{"compound": "Fe6Co6NiPd", "space_group": "Amm2, no. 38", "method": "BEEF-vdW", "remark": "doubtful: it includes the strain energy of another functional's geometry", "energy of mixing from Fe3Co3Pd and Fe3Co3Ni in the I4mm structure [meV/atom]": 14.12}